Formula & Space group & Functional & Theoretical direct gap Eg,dir [eV] \\
\hline
gold bismuth telluride AuBiTe & #15 & HSE12 & 0.993 \\